Calculated properties

We ran r2SCAN-D4//ωB97X-D3(BJ) on the gas-phase dissociation AuMe3(PMe3) → AuMe3 + PMe3 (remark: not checked against measurements) and found that its BDE(0 K) is 1.88 eV.

We ran r2SCAN-D4//ωB97X-D3(BJ) on the gas-phase dissociation ZnMe(hmds) → ZnMe + hmds (hmds: bis(trimethylsilyl)amido) (remark: not checked against measurements) and found that its BDE(0 K) is 3.87 eV.

We ran B2GP-PLYP-D3(BJ)//ωB97X-D3(BJ) on the removal of NH2 from gaseous Ti(NH2)4 to leave Ti(NH2)3 (remark: not checked against measurements) and found that its BDE(0 K) is 3.73 eV.

When the removal of SiH3 from gaseous SiH(SiH3)2 to leave SiH3SiH is calculated with CCSD(T)//ωB97X-D3(BJ) (remark: not checked against measurements), the BDE(0 K) is 2.54 eV.

When the gas-phase dissociation Si2Cl6 → SiCl3 + SiCl3 is calculated with ωB97M-V//ωB97X-D3(BJ) (remark: not checked against measurements), the BDE(0 K) is 3.36 eV.

We ran ωB97M-V//ωB97X-D3(BJ) on the gas-phase dissociation TaCl4(NC4H8) → TaCl3(NC4H8) + Cl (ligand: pyrrolidino) (remark: not checked against measurements) and found that its BDE(0 K) is 3.84 eV.

We ran PBE0-D3(BJ)//ωB97X-D3(BJ) on the gas-phase dissociation MoMeCl4 → MoMeCl3 + Cl (remark: not checked against measurements) and found that its BDE(0 K) is 2.12 eV.

We ran r2SCAN-D4//ωB97X-D3(BJ) on the gas-phase dissociation GeMe3(NH2) → GeMe3 + NH2 (remark: not checked against measurements) and found that its BDE(0 K) is 3.55 eV.

When the removal of NH2 from gaseous SnF(NH2)3 to leave SnF(NH2)2 is calculated with B2GP-PLYP-D3(BJ)//ωB97X-D3(BJ) (remark: not checked against measurements), the BDE(0 K) is 3.07 eV.

When the reaction TaOF(g) → TaF(g) + O(g) is calculated with PBE0-D3(BJ)//ωB97X-D3(BJ) (remark: not checked against measurements), the BDE(0 K) is 7.82 eV.

When the removal of SiCl3 from gaseous Zn(SiCl3)Cl to leave ZnCl is calculated with ωB97M-V//ωB97X-D3(BJ) (remark: not checked against measurements), the BDE(0 K) is 3.11 eV.

When the gas-phase dissociation SiH3Me → SiH2Me + H is calculated with ωB97M-V//ωB97X-D3(BJ) (remark: not checked against measurements), the BDE(0 K) is 3.96 eV.